We ran AM05 on the (100) surface of Cs2VOF5 (I4mm) (12.4 Å film) and found that its surface energy γ is 0.13 J/m².

We ran DFT-r2SCAN on FeZr$_3$Si$_3$ (C2/m, No. 12) and found that its near-Fermi-level density of states (DOS, window half-width ≈ 0.4 eV) is 0.481 states/eV per atom.

We ran AM05 on neutral molybdenum on the nickel site (MoNi) in NiRu$_2$Mo (P4/mmm, No. 123) (calculated in a cell of 32 atoms) and found that its near-Fermi-level density of states (DOS, window half-width ≈ 0.4 eV) is 0.845 states/eV per atom.

We ran DFT-HSE06 on CuAsSe$_2$ (Pna2$_1$, No. 33) and found that its calculated E$_g$ (direct) is 0.835 eV.

When the (100) facet of Cu$_5$Pd (Cmmm, No. 65) (film thickness 7.3 Å) is calculated with DFT-PBEsol, the surface energy γ is 1.85 J/m².

When a thin (11-20)-oriented layer of Hg$_2$Yb (roughly 10 angstroms thick) is calculated with TASK (remark: doubtful), the near-Fermi-level density of states (DOS, window half-width ≈ 0.2 eV) is 0.676 states/eV per atom.

When substitutional magnesium on the lithium site (MgLi) in trilithium tantalate (I-43m, No. 217) (1 in every 12 substituted) is calculated with DFT-r2SCAN, the a-axis length is 8.423 Å, the mean distance between the dopant and its 6 nearest neighbours is 2.093 Å and the relative change in volume per atom is 0.655 %.

When the (100) facet of Co$_2$NbScSb$_2$ (Pmn2$_1$, No. 31) (film thickness 10.5 Å) is calculated with r²SCAN+rVV10, the CBM depth below vacuum is 4.01 eV.